Calculated properties

bixbyite In2O3 (space group Ia-3), substitutional N impurity at the O site next to a substitutional Zn impurity at the In site, charge -1, spin 1/2, on the In site with 6 O at a mean 2.19 Å, about C1 symmetry, nucleus: In with 5 O at 2.15 to 2.28 Å and 1 N at 2.16 Å, 2.16 Å from the atom with the most spin by HSE06 -> indium-115 quadrupole coupling constant eQV_zz/h -122 MHz, asymmetry parameter of the electric-field-gradient (EFG) tensor 0.65, net unpaired spin inside the atomic Voronoi polyhedron -0.005 electrons, site-projected net spin of s character (PAW sphere) -0.007 electrons, spin-up minus spin-down p occupation in the atom's PAW sphere -0.006 electrons, atomic d spin population ρ_d (PAW sphere) 0.002 electrons